Simulation summary

Calculations on Tl₄Nb₂S₁₁(010) [P1̄] (outermost layer S, subsurface Tl, S, S, S, Nb and S, from the bulk band edges) with r2SCAN+rVV10 yield a VBM depth below vacuum of 5.04 eV. With r2SCAN+rVV10, we obtain for Ca₃Mg₂Cu₂Sb₄(0001) [P3̄m1] (outermost layer Mg, subsurface Sb, from the bulk band edges) a VBM depth below vacuum of 2.81 eV. Calculations on Ba₄In₆O₁₃(010) [Iba2] (outermost layer InO, subsurface O, from the bulk band edges) with HSE06 hybrid DFT yield a VBM depth below vacuum of 5.93 eV. With HSE06 hybrid DFT, we obtain for BiPO₄(101) [P2₁/m] (outermost layer O, subsurface O and BiP, from the bulk band edges) a VBM depth below vacuum of 8.24 eV. Calculations on the (010) surface of MgZnSe2 [Cm] (ending in MgZnSe2 over MgZnSe2, from the bulk band edges) with r2SCAN+rVV10 yield a VBM depth below vacuum of 6.24 eV. Calculations on the (010) surface of HgCdTe2 [Pmn21] (ending in HgTe over HgTe, from the bulk band edges) with r2SCAN+rVV10 yield a VBM depth below vacuum of 5.20 eV. With HSE06 hybrid DFT, we obtain for BOS(011̄) [P1] (outermost layer O, subsurface O and 2 B, from the bulk band edges) a VBM depth below vacuum of 6.43 eV. With HSE06 hybrid DFT, we obtain for the (001) surface of Ag3SbF12 [P-1] (ending in F over 2 F, from the bulk band edges) a VBM depth below vacuum of 9.64 eV. With HSE06 hybrid DFT, we obtain for Sr₄Bi₂O(101) [I4/mmm] (outermost layer Sr, subsurface Bi, from the bulk band edges) a VBM depth below vacuum of 2.91 eV. With HSE06 hybrid DFT, we obtain for La₃AsO₃(102̄) [C2/m] (outermost layer LaO₃, subsurface La, from the bulk band edges) a VBM depth below vacuum of 2.87 eV. Calculations on LiCaGaN₂(010) [P2₁/c] (outermost layer CaGaN, subsurface LiN, from the bulk band edges) with HSE06 hybrid DFT yield a VBM depth below vacuum of 4.31 eV. With r2SCAN meta-GGA, we obtain for Dy₃InS₆(110) [Pnnm] (outermost layer In₂S₃ (out of In₂S₄), subsurface S, from the bulk band edges) (remark: 4f levels left out) a VBM depth below vacuum of 6.50 eV. Calculations on the (100) surface of BeCdSi2P4 [I-4] (ending in 2 P over BeCdSi2, from the bulk band edges) with HSE06 hybrid DFT yield a VBM depth below vacuum of 5.83 eV. Calculations on WSb₂O₆(001) [P1̄] (outermost layer 4 O, subsurface 4 Sb, from the bulk band edges) with r2SCAN meta-GGA yield a VBM depth below vacuum of 7.24 eV. With r2SCAN meta-GGA, we obtain for CuMnCrO₄(001) [Imma] (outermost layer Mn₂O₄, subsurface Cu, from the bulk band edges) a VBM depth below vacuum of 5.57 eV. Calculations on LaY₃Se₆(100) [P2₁/m] (outermost layer Se, subsurface Y, Se and Se, from the bulk band edges) with HSE06 hybrid DFT yield a VBM depth below vacuum of 5.36 eV.